Calculations on a surface Si atom (bonded to 3 Si, and to Sb of the adsorbate; level with the adsorbate-free surface's top heavy atom) beside the adsorbed product of the step Si-H* + Sb(NMe2)3 → Si-Sb(NMe2)2* + HNMe2 on (2×1)-reconstructed Si(100) surface with each dimer atom capped by one H (0.85 nm⁻² coverage) with r²SCAN on r²SCAN+rVV10 geometries (remark: the product may have lower forms; less sure, as electrons probably drifted into a level that the hole pulls down) yield a Bader charge of Si with the core hole (hole charge included) of -1.26 e. Calculations on a surface Si atom (bonded to O and 2 N, and to O of the adsorbate; 1.1 Å below the adsorbate-free surface's top heavy atom) beside adsorbed atomic O on (0001) face of beta-Si₃N₄ bearing 6.0 OH and 6.0 NH species per square nanometre (0.67 nm⁻² coverage) with r²SCAN on r²SCAN+rVV10 geometries (remark: the surface is metastable, as it has a lower form; a bond of the surface opens) yield a Si Bader charge (ground state) of 3.14 e and a Bader charge of Si with the core hole (hole charge included) of 3.20 e. Calculations on a vanadium-on-Si substitution next to a Ga-on-Si substitution in 4H-SiC (P6₃mc) (4H stacking, defect charge 0, Si site with 4×C at 1.89 to 1.90 Å plus Si site with 4×C at 1.88 to 1.89 Å) with r2SCAN yield a mean Bader charge on 4 Si atoms at 4.1 Å from the defect centre of 2.76 e, a Bader effective charge of an individual C atom at a distance of 4.5 Å from the defect center of -2.77 e and a Bader effective charge of an individual Si atom at a distance of 4.6 Å from the defect center of 2.77 e.